Within r2SCAN + Boltzmann transport with a constant mean free path, NbVP (Pnma) (r2SCAN structure, axes b < a < c) (remark: not checked against measurements) is found to have a relative resistivity change in a transverse magnetic field (orbital effect, averaged over three axes, B times mean free path of 100 T nm) of 2.7 %, a relative resistivity change in a transverse magnetic field (orbital effect, averaged over three axes, B times mean free path of 1000 T nm) of 60 %, an orbital contribution to the longitudinal magnetoresistance at Bλ = 100 T nm, averaged over x, y and z of 1.4 % and an orbital contribution to the longitudinal magnetoresistance at Bλ = 1000 T nm, averaged over x, y and z of 26 %.
AlNi2Lu2 (Immm) (r2SCAN-optimized geometry with lattice parameters a < b < c) was studied in LAK + Boltzmann transport with a constant mean free path (remark: not checked against measurements), where its relative resistivity change in a transverse magnetic field (orbital effect, averaged over three axes, B times mean free path of 100 T nm) equals 1.8 %, its relative resistivity change in a transverse magnetic field (orbital effect, averaged over three axes, B times mean free path of 1000 T nm) equals 44 %, its orbital contribution to the longitudinal magnetoresistance at Bλ = 100 T nm, averaged over x, y and z equals 0.94 % and its orbital contribution to the longitudinal magnetoresistance at Bλ = 1000 T nm, averaged over x, y and z equals 20 %.
Within r2SCAN + SOC + Boltzmann transport with a constant mean free path, Zr5SiSb3 (P63/mcm) (structure optimized with r2SCAN) (remark: not checked against measurements) is found to have a relative resistivity change in a transverse magnetic field (orbital effect, averaged over three axes, B times mean free path of 100 T nm) of 4.0 %, a relative resistivity change in a transverse magnetic field (orbital effect, averaged over three axes, B times mean free path of 1000 T nm) of 89 %, an orbital contribution to the longitudinal magnetoresistance at Bλ = 100 T nm, averaged over x, y and z of 2.1 % and an orbital contribution to the longitudinal magnetoresistance at Bλ = 1000 T nm, averaged over x, y and z of 34 %.
KAu4Sn2 (I-4c2) (r2SCAN structure) was studied in r2SCAN + SOC + Boltzmann transport with a constant mean free path (remark: not checked against measurements), where its relative resistivity change in a transverse magnetic field (orbital effect, averaged over three axes, B times mean free path of 100 T nm) equals 4.7 %, its relative resistivity change in a transverse magnetic field (orbital effect, averaged over three axes, B times mean free path of 1000 T nm) equals 84 %, its orbital contribution to the longitudinal magnetoresistance at Bλ = 100 T nm, averaged over x, y and z equals 1.6 % and its orbital contribution to the longitudinal magnetoresistance at Bλ = 1000 T nm, averaged over x, y and z equals 23 %.